Compound & Symmetry & Case & Method & Remark & Result \\
\hline
ordered Ge$_{0.2}$Si$_{0.8}$C & #119 & uniaxially strained by +2.4% along [110], zero transverse strain & GGA-PBEsol & - & mean distance to the nearest neighbour 1.912 Å; shortest distance from Si to its first shell of neighbours 1.901 Å; longest distance from Si to its first shell of neighbours 1.910 Å \\
CoNi2Si6 & Immm & +2% uniaxial strain along [100], other dimensions held & GGA-PBEsol & - & mean distance to the nearest neighbour 2.313 Å; shortest distance from Si to its first shell of neighbours 2.301 Å; longest distance from Si to its first shell of neighbours 2.342 Å \\
Zn$_2$SbAsO$_7$ & #12 & using the Zn$_2$VAsO$_7$ cell parameters & GGA-PBEsol & - & mean distance to the nearest neighbour 1.822 Å; mean distance from the Sb site to its 4 nearest neighbours 1.905 Å \\
Nb2O5 & Pmmn & - & r²SCAN & doubtful & mean distance to the nearest neighbour 1.855 Å \\
PbCsIClBr & #47 & shear strain of +1.5% between the [010] and [100] directions & GGA-PBEsol & - & mean distance to the nearest neighbour 3.148 Å; shortest distance from Cl to its first shell of neighbours 2.802 Å; longest distance from Cl to its first shell of neighbours 2.802 Å \\
Si3GeC2 & Cc & +2.4% biaxial strain in the (001) plane, other dimensions held & r²SCAN & - & mean distance to the nearest neighbour 2.008 Å; shortest distance from Si to its first shell of neighbours 1.944 Å; longest distance from Si to its first shell of neighbours 2.078 Å \\
Sb2Se2Te & - & sheet, +1.5% biaxial strain in its plane & GGA-PBE & - & mean distance to the nearest neighbour 2.944 Å; height between the outermost atoms 6.890 Å; shortest distance from Sb to its first shell of neighbours 2.842 Å; longest distance from Sb to its first shell of neighbours 3.048 Å \\
BiAuIn$_2$ & #216 & using the Li$_2$AuBi cell parameters & GGA-PBE & - & mean distance to the nearest neighbour 2.944 Å; mean distance from the In site to its 8 nearest neighbours 2.944 Å \\
In2SSeTe & R3m & on the lattice of Sb2SSeTe & PBE+D3(BJ) & - & mean distance to the nearest neighbour 2.740 Å \\
Mo$_2$Si$_5$C$_7$ & #160 & +3% biaxial strain in (0001), no Poisson relaxation & GGA-PBEsol & - & mean distance to the nearest neighbour 1.942 Å; shortest distance from Si to its first shell of neighbours 1.910 Å; longest distance from Si to its first shell of neighbours 1.940 Å \\
YbMn$_2$SbBi & #156 & uniaxially strained by +1.6% along [0001], zero transverse strain & GGA-PBEsol & - & mean distance to the nearest neighbour 2.749 Å; shortest distance from Yb to its first shell of neighbours 3.138 Å; longest distance from Yb to its first shell of neighbours 3.172 Å \\
AlGaSeO$_6$ & #113 & using the GaAlTeO$_6$ cell parameters & GGA-PBE & - & mean distance to the nearest neighbour 1.900 Å; mean distance from the Se site to its 6 nearest neighbours 1.878 Å \\
ordered GaP$_{0.4}$As$_{0.2}$Sb$_{0.4}$ & #8 & uniaxially strained by -4.5% along [001], zero transverse strain & GGA-PBEsol & - & mean distance to the nearest neighbour 2.390 Å; shortest distance from Ga to its first shell of neighbours 2.311 Å; longest distance from Ga to its first shell of neighbours 2.609 Å \\
Al2AsSb & P-4m2 & on the lattice of Ga2AsSb & GGA-PBEsol & - & mean distance to the nearest neighbour 2.527 Å; mean distance from the Al site to its 4 nearest neighbours 2.559 Å \\
Ti$_3$NbHf$_2$C$_6$ & #12 & -3.6% biaxial strain in (001), no Poisson relaxation & r²SCAN & - & mean distance to the nearest neighbour 2.137 Å; shortest distance from Ti to its first shell of neighbours 2.112 Å; longest distance from Ti to its first shell of neighbours 2.219 Å \\
ordered CaZr$_{0.5}$Ti$_{0.5}$O$_3$ & #123 & using the Sr$_2$ZrTiO$_6$ cell parameters & GGA-PBE & - & mean distance to the nearest neighbour 2.166 Å; mean distance from the Ca site to its 12 nearest neighbours 2.872 Å \\
BiSbO$_4$ & #65 & uniaxially strained by +2.4% along [010], zero transverse strain & GGA-PBE & - & mean distance to the nearest neighbour 2.078 Å; shortest distance from Sb to its first shell of neighbours 1.979 Å; longest distance from Sb to its first shell of neighbours 2.109 Å \\
AlBNP & #187 & using the GaBNP cell parameters & r2SCAN+D3(BJ) & - & mean distance to the nearest neighbour 1.841 Å; mean distance from the Al site to its 3 nearest neighbours 1.841 Å \\
RuHfPb$_2$O$_6$ & #107 & using the Pb$_2$HfZrO$_6$ cell parameters & GGA-PBEsol & - & mean distance to the nearest neighbour 2.124 Å; mean distance from the Ru site to its 6 nearest neighbours 2.030 Å \\
In4GaBi5 & R3m & +2.25% biaxial strain in the (0001) plane, other dimensions held & GGA-PBE & - & mean distance to the nearest neighbour 2.955 Å; shortest distance from Bi to its first shell of neighbours 2.827 Å; longest distance from Bi to its first shell of neighbours 2.999 Å \\
AlBaSiH & #156 & +3% biaxial strain in (10$\bar{1}$0), no Poisson relaxation & GGA-PBEsol & - & mean distance to the nearest neighbour 2.160 Å; shortest distance from H to its first shell of neighbours 1.760 Å; longest distance from H to its first shell of neighbours 1.760 Å \\
BaHfAsBi & #160 & using the BaHfSbBi cell parameters & GGA-PBE & - & mean distance to the nearest neighbour 3.061 Å; mean distance from the As site to its 3 nearest neighbours 2.860 Å \\
hexagonal Gd2O3 & P-3m1 & -4.5% uniaxial strain along [1-100], other dimensions held & GGA-PBEsol & - & mean distance to the nearest neighbour 2.245 Å; shortest distance from Gd to its first shell of neighbours 2.188 Å; longest distance from Gd to its first shell of neighbours 2.564 Å \\
PtBaP & #198 & using the BaPtAs cell parameters & GGA-PBEsol & - & mean distance to the nearest neighbour 2.666 Å; mean distance from the P site to its 3 nearest neighbours 2.416 Å \\